Calculated properties

Crystal  Method  Nearest-neighbor distance from adsorbate Ru to surface Ru [Å]  d(C_ads–Ru_surf), shortest [Å]  d(O_ads–Ru_surf), shortest [Å]  Largest Ru-C bond length inside the adsorbate [Å]  d(C–H) in the adsorbate [Å]  d$_{max}$(C-C) within the adsorbate [Å]
Ru(cyclo-CCHCHCHCH)(C$_{2}$H$_{5}$)(CO)$_{2}$ adsorbed on the Ru(10$\bar{1}$5) surface  rev-vdW-DF2  2.62  2.02  2.21  2.52  1.15  1.53